Simulation summary

Task: estimate the r2SCAN+rVV10 result for ZnAgLaAs2 (space group P3m1).
Answer: mass per unit volume 6.82 g/cm3, energy above the convex hull of competing phases 29 meV per atom and atomisation energy per atom 3.85 eV atom⁻¹